| crystal | symmetry | functional | net magnetic moment μ [μ_B/atom] |
|---|---|---|---|
| VTaO4 | Pmn21 | PBE | 0.3 |